Simulation summary

Compound & Symmetry & System & Theory & Remark & Result \\
\hline
ZrNiRhSi2 & I-4m2 & - & r²SCAN & - & calculated Eg 0.00 eV \\
Ba6N3IBr2 & P-3m1 & - & r2SCAN+rVV10 & - & E_hull 1 meV atom⁻¹; cohesive energy (E_coh) 4.11 eV per atom; density ρ 5.39 g/cm³; ΔEf with SOC -1.431 eV per atom \\
BaCuO2(O2) & P-1 & - & r2SCAN shifted to the HSE06 gap & - & refractive index n for 589 nm light polarised at 42° to the c axis 1.95; principal refractive index at 589 nm approximately along b* 2.27; refractive index at 589 nm in a direction 40° from the a axis 2.74 \\
NiPd3 & I4/mmm & - & r²SCAN & - & Vzz at the Ni nucleus 1.85 ×10²¹ V/m²; nickel electric field gradient (EFG) asymmetry parameter 0.00; absolute value of the nuclear quadrupole coupling constant of nickel 7.25 MHz; highest Ni NQR frequency 3.63 MHz \\
Ba3Mn3N5 & P-1 & - & r²SCAN & - & electron density-of-states effective mass 3.6 mₑ; effective density of states in the conduction band at room temperature 1.7e+20 cm⁻³; separation between the lowest conduction band and the next one of the same spin 0.04 eV; mh* 3.1 mₑ; mdh* 5.3 mₑ; effective valence band density of states (300 K) 3e+20 cm⁻³ \\
InSn4Bi & C2/m & 119Sn Mössbauer spectrum & r²SCAN & - & ⟨δ⟩ relative to CaSnO3 or SnO2 2.72 mm/s \\
Mn5Pd6Zn & Immm & - & r²SCAN & - & density of states at the Fermi energy 0.13 per eV per atom \\
MgCo4In & F-43m & - & r²SCAN & - & density of states at the Fermi energy 0.86 per eV per atom \\
Y3Co7Cu2 & R-3m & - & r²SCAN & - & magnetization 0.57 T; spin polarisation at the Fermi level -19 % \\
LaY2Pd & Pnma & - & r²SCAN & - & bulk modulus B 48 GPa \\
Ca3Fe2Ga2O10 & Pc & - & r2SCAN+U shifted to the HSE06 gap & - & static index of refraction (electronic only) 2.40; ion-clamped dielectric constant 5.76; refractive index at a wavelength of 589 nm 2.98; optical anisotropy Δn in the long-wavelength limit 0.206; birefringence value (Δn) at λ = 589 nm 0.611; lowest photon energy with direct absorption coefficient α_dir ≥ 1 μm⁻¹ 1.79 eV \\
SrHo2O4 & Pnma & - & HSE & 4f levels left out & calculated Eg (direct) 5.28 eV \\
Sc2Ir5P2 & P4/mmm & - & r²SCAN & - & average QTAIM charge of Sc 1.72 e; average QTAIM charge of Ir -0.65 e; average QTAIM charge of P -0.10 e \\
ScRhCuAu & Pmmm & - & r²SCAN & - & real dielectric function ε1(633 nm) 6.0; dielectric loss factor ε″ at 633 nm wavelength 39 \\
La4Zn3Bi8 & I-42m & - & r2SCAN+rVV10 & - & average QTAIM charge of La 1.46 e; average QTAIM charge of Zn 0.04 e; average QTAIM charge of Bi -0.74 e \\
Ba3LaRu2O9 & P63/mmc & - & r²SCAN & - & net magnetic moment μ 0.00 μB per atom \\